Formula; System; Functional; Remark; Most stable charge state [e]
an extra La atom in amorphous La2O3; Fermi level at mid-gap; r²SCAN+rVV10 on r²SCAN geometries; "not checked against measurements; a learned potential made the glass"; 3
additional cobalt atom in the amorphous CaMgSi2O6 matrix; E_F = E_CBM − E_g/2; DD-PBE0 on r²SCAN geometries; "not checked against measurements; a learned potential made the glass"; 2
extra Co atom in porous organosilicate dielectric (SiCOH) with 2 CH3 : 3 Si; E_F = E_CBM − E_g/2; r2SCAN; "not checked against measurements; the glass is a bond-switching model; a higher charge may be more stable"; 1
La_i in a-SiOCN:H (11% H); E_F = E_CBM − E_g/2; HSE06 on r²SCAN geometries; "not checked against measurements; the glass is a bond-switching model"; 1
added gallium atom in amorphous SiO2 of normal density made by bond switching; E_F = E_CBM − E_g/2; HSE06 on r²SCAN geometries; "not checked against measurements; the glass is a bond-switching model"; 1
an extra Cu atom in amorphous SiBCN with 8% H; Fermi level at mid-gap; DD-PBE0 on r²SCAN geometries; "not checked against measurements; the glass is a bond-switching model; no lower charge was tried; the guest binds to a flaw of the glass in some cells"; -1
additional rhodium atom in the amorphous Al2O3 matrix; E_F = E_CBM − E_g/2; r2SCAN; "not checked against measurements; a learned potential made the glass"; 1
an extra Zn atom in amorphous SiOₓ with x = 1.75; Fermi level at mid-gap; PBEsol on r²SCAN geometries; "not checked against measurements; the glass is a bond-switching model; no lower charge was tried"; 0.00